DFT results

r²SCAN run on TaNb3Ga2B2 (Cm) finished: density of states N(E) averaged over approximately EF ± 0.4 eV = 0.339 states/eV per atom, highest Γ-point phonon frequency of the simulation cell = 696.7 cm⁻¹, ΔH_mix relative to Ta₂GaB (R3m) and Nb₂GaB (R3m) = 2.106 meV/atom
MS-PBEl run on N₆NbTa₃Ti₂ (R3) finished: density of states N(E) averaged over approximately EF ± 0.4 eV = 0.382 states/eV per atom
r²SCAN run on LaYRu2Co2B4 (C222) finished: density of states N(E) averaged over approximately EF ± 0.4 eV = 0.385 states/eV per atom, highest Γ-point phonon frequency of the simulation cell = 729.6 cm⁻¹, ΔH_mix relative to LaRuCoB₂ (I4̄m2) and YRuCoB₂ (I4̄m2) = 14.67 meV/atom
WC run on Au₄Ba₂Ga₄HfZr (Imm2) finished: density of states N(E) averaged over approximately EF ± 0.4 eV = 0.457 states/eV per atom
HSE run on Ca₃H₂N₄Sr (P1) finished: density of states N(E) averaged over approximately EF ± 0.4 eV = 0.182 states/eV per atom, ΔH_mix relative to Sr₂N₂H (C2/c) and Ca₂N₂H (C2/c) = 5.784 meV/atom
r²SCAN+SOC run on Sr2Au (P-3m1) finished: density of states N(E) averaged over approximately EF ± 0.4 eV = 0.717 states/eV per atom
optB88-vdW+U run on MgRuO4 (Pnc2) finished: density of states N(E) averaged over approximately EF ± 0.4 eV = 0.651 states/eV per atom
GGA-PBEsol run on BPt₂ (P4/mmm) finished: density of states N(E) averaged over approximately EF ± 0.4 eV = 0.284 states/eV per atom, G_VRH = 87.16 GPa, Young's modulus (Voigt–Reuss–Hill average) = 237.0 GPa, highest Γ-point phonon frequency of the simulation cell = 299.4 cm⁻¹, Poisson's ratio νH in the Hill approximation = 0.360
r²SCAN+rVV10 run on Al₄Sc₃Si₄Y (Cm) finished: density of states N(E) averaged over approximately EF ± 0.4 eV = 0.306 states/eV per atom
HSE run on CHfInTiV (Pmmm) finished: density of states N(E) averaged over approximately EF ± 0.4 eV = 0.396 states/eV per atom
HISS run on BaZnGe (Cmcm) finished: density of states N(E) averaged over approximately EF ± 0.4 eV = 0.143 states/eV per atom
GGA-PBEsol run on InMg₃Ni₂Sc₄ (Amm2) finished: density of states N(E) averaged over approximately EF ± 0.4 eV = 0.639 states/eV per atom, highest Γ-point phonon frequency of the simulation cell = 271.9 cm⁻¹